ordered Mg0.5Hg0.5S (space group P-4m2) (-3% strain applied along the [001] axis) was studied in PBE0, where its calculated smallest direct gap equals 2.877 eV.

β-cristobalite silica (space group I-42d) (ε_biax = -1% in the (001) plane) was studied in rSCAN, where its calculated band gap equals 6.60 eV. Experiment gives unstrained SiO2 (phase not stated) a band gap of 9.0 eV (300 K).

Within GGA-PBEsol, TaSiC2 (space group P3m1) is found to have a volume of 12.2 Å³ per atom.

Within r2SCAN meta-GGA, rock-salt YAs (space group Fm-3m) (-3% biaxial strain in the (001) plane) (remark: doubtful) is found to have a resistivity at 300 K of 24.9 μΩ cm.

cubic boron nitride (ε_biax = +2% in the (110) plane) was studied in PET-OMat-S (machine-learned potential), where its energy relative to the unstrained cell equals 13.81 meV/atom and its mean in-plane stress, positive in tension equals 18.00 GPa.

NaLiSe (space group F-43m) was studied in GGA-PBEsol, where its bulk modulus equals 29 GPa.

Within r2SCAN meta-GGA, C15 LaRh2 (fixed LaPt2 cell) is found to have a shear modulus (Hill average) of 35.59 GPa, a Young's modulus (Hill average) of 96.04 GPa, an elastic constant C11 of 137.4 GPa, an elastic constant C12 of 90.55 GPa, an elastic constant C44 of 47.07 GPa and a Poisson's ratio (Hill average) of 0.349.

Within DFT-LDA, KNa2Sb (space group Fm-3m) (P = 3 GPa) is found to have a volume of 24.0 Å³ per atom.